According to r2SCAN+rVV10, a surface Pd atom (bonded to 9 Pd, and to O of the adsorbate; level with the adsorbate-free surface's top heavy atom) beside intact adsorbed acetylacetone (enol) on clean Pd(111) (surface concentration Γ = 0.95 nm⁻²) has a shortest Pd–Pd bond of 2.71 Å, a maximum Pd–Pd bond length of 2.85 Å and a Pd–O bond length to the adsorbate of 2.16 Å.